r2SCAN (on a learned potential's structure, mesh ang: 28, transmission mesh ang: 180) predicts that a (10-13) grain boundary in Ru with C in hole 1 has a specific grain boundary resistance of 0.381 fΩ m².